First-principles data

crystal	space group	system	method	remark	result
half-Heusler TiNiSb	-	-	vdW-DF2	-	density of electronic states g(E) within roughly 0.4 eV on either side of the Fermi level 1.515 states/eV per atom
monoclinic Ga3AlN3As	Pm	Hg_Ga center (site 4 of 6), 1 in every 12 substituted	DFT (PBEsol)	-	density of electronic states g(E) within roughly 0.4 eV on either side of the Fermi level 0.050 states/eV per atom
Na2CdBr2Cl2	Cmmm	-	HSE06 hybrid DFT	doubtful: it includes the strain energy of another functional's geometry	formation energy referenced to the Cmmm phases of Na2CdBr4 and Na2CdCl4 -5.908 meV atom⁻¹
orthorhombic Ga2Al2PSb2As	Pmm2	-	GAM	-	ΔHf 0.05 eV/atom
triclinic Rb4CuSi2O7	P-1	neutral V_Rb center (11-fold site), simulation box of 28 atoms	PBEsol+DMFT	-	maximum long-time d-shell magnetic moment in the paramagnetic phase 0.637 μ_B; maximum instantaneous local moment of a d shell 0.817 μ_B
cubic ScPdAuZn	F-43m	-	r2SCAN meta-GGA	-	average volume per atom 16.5 Å3/atom
TaRh2	C2/m	-	HISS	-	density of electronic states g(E) within roughly 0.4 eV on either side of the Fermi level 0.541 states/eV per atom
monoclinic FePt3Ga	C2/c	-	SevenNet-0 (machine-learned potential)	-	ΔHf -0.41 eV/atom
monoclinic ordered AlP0.8Sb0.2	Cm	neutral V_P center (site 3 of 4), relative to the pure elements, supercell of 50 atoms	mBEEF	doubtful: it includes the strain energy of another functional's geometry	formation energy E_f 4.67 eV
rhombohedral CuAlF6	R-3	(11-20) facet, thickness t = 7.3 Å	HSE06 hybrid DFT	-	largest on-site spin moment 1.267 μ_B
Hf4Co7Ge6	Im-3m	Zr substituting for Hf, 1 in 8	PET-MAD-S 1.6 (machine-learned potential)	-	substitution energy E_sub -0.13 eV
orthorhombic In2Ag4BiSb	Amm2	-	optB88-vdW	doubtful: it includes the strain energy of another functional's geometry	ΔHf 0.08 eV/atom